InAlPAs in P-4m2, neutral As-on-P antisite, 32-atom cell
functional: HSE06 hybrid DFT
computed largest Eg near the Fermi energy: 1.936 eV
computed energy of the lowest unoccupied state relative to the highest occupied state: 1.936 eV

2H-ZnS, titanium on the zinc site (Ti_Zn), substituted fraction x = 1/18
functional: HSE06 hybrid DFT
computed largest Eg near the Fermi energy: 1.661 eV
computed energy of the lowest unoccupied state relative to the highest occupied state: 1.649 eV
cell spin magnetic moment: 2 Bohr magnetons
maximum site-projected spin moment: 1.557 Bohr magnetons
lab value: undoped ZnS (2H, P63mc): band gap 3.91 eV (2 K, gap at Gamma)

Si20C19Br in P3m1
functional: HSE06 hybrid DFT
computed largest Eg near the Fermi energy: 0.531 eV
computed energy of the lowest unoccupied state relative to the highest occupied state: 0.000 eV

Cd4Se3Te in Pm, neutral interstitial hydrogen atom (H_i), 32-atom host supercell
functional: HSE06 hybrid DFT
computed largest Eg near the Fermi energy: 1.196 eV
computed energy of the lowest unoccupied state relative to the highest occupied state: 0.000 eV

MgAgAs-type TiPtGe, scandium on the platinum site (Sc_Pt), substituted fraction x = 1/8
functional: MS0
computed largest Eg near the Fermi energy: 0.485 eV
computed energy of the lowest unoccupied state relative to the highest occupied state: 0.485 eV

Cu2ZnSnS4 in P-42c
functional: mTASK
computed largest Eg near the Fermi energy: 0.947 eV
computed energy of the lowest unoccupied state relative to the highest occupied state: 0.947 eV

CdHg2S3 in C2, neutral sulfur vacancy (V_S) (3-fold site), 24-atom host supercell
functional: r2SCAN+SOC
computed largest Eg near the Fermi energy: 1.809 eV
computed energy of the lowest unoccupied state relative to the highest occupied state: 1.809 eV

Zn8S3Se2Te3 in Pm
functional: r2SCAN meta-GGA
computed largest Eg near the Fermi energy: 1.360 eV
computed energy of the lowest unoccupied state relative to the highest occupied state: 1.360 eV

thortveitite-type In2Ge2O7 in C2/m, Zr substituting for In, 1 in 6
functional: TM
computed largest Eg near the Fermi energy: 2.279 eV
computed energy of the lowest unoccupied state relative to the highest occupied state: 0.000 eV
lab value: undoped In2Ge2O7 (C2/m): band gap 4.43 eV

Sr4Hf3TiO12 in P-1
functional: DD-RSH-CAM
computed largest Eg near the Fermi energy: 5.809 eV
computed energy of the lowest unoccupied state relative to the highest occupied state: 5.809 eV

Cs2SbOF5 in I4mm, Rb substituting for Cs, 1 in 8
functional: OFR2
computed largest Eg near the Fermi energy: 3.452 eV
computed energy of the lowest unoccupied state relative to the highest occupied state: 3.452 eV

TiO2-B, zirconium on the titanium site (Zr_Ti) (6-fold site), substituted fraction x = 1/12
functional: HSE06 hybrid DFT
computed largest Eg near the Fermi energy: 4.513 eV
computed energy of the lowest unoccupied state relative to the highest occupied state: 4.513 eV
lab value: TiO2 (TiO2 (B), C2/m): band gap 3.0 eV (n-type)